TcCrPbO6 in P312, trigonal
functional: r2SCAN
total magnetic moment per atom: 0.33 Bohr magnetons per atom

CuNi5Mg6 in Cmmm, orthorhombic
functional: r2SCAN
total magnetic moment per atom: 0.10 Bohr magnetons per atom